Mn on Si's site in 4H-SiC (P63mc) (4H polytype, quasi-cubic (k) Si site, charge -1, 4 unpaired electrons, no free-carrier scattering, 1e20 defects/cm³, averaged over directions) was studied in PBEsol (partly with r²SCAN force constants) + T-matrix and Boltzmann transport (remark: the same calculation in r2SCAN missed its lab check on dopants that give free carriers; the defect's scattering is probably a little low; leaves out scattering by the defect's spin or reorientation; rough, as its electronic state depends on the k-points; rough, as an atom is too loosely held to be harmonic; sensitive to a small gap between the defect's levels), where its lattice thermal conductivity κL at 300 K including only the force-constant perturbation of the defect equals 95.5 W/mK. Within r²SCAN + T-matrix and Boltzmann transport, Ag on In's site in ZnInGaO4 (R3m) (ordered model, neutral, 2 unpaired electrons, 1e20 defects/cm³, averaged over directions) (remark: this method missed its lab check; leaves out scattering by the defect's spin or reorientation; the change in the bonds probably reaches beyond the atoms calculated; the real, disordered material conducts heat much less well) is found to have a 300 K lattice thermal conductivity with phonon MFPs boundary-limited to 20 nm of 5.55 W/mK, a 300 K lattice thermal conductivity with phonon MFPs boundary-limited to 100 nm of 9.82 W/mK and a 300 K lattice thermal conductivity with phonon MFPs boundary-limited to 1000 nm of 16.4 W/mK.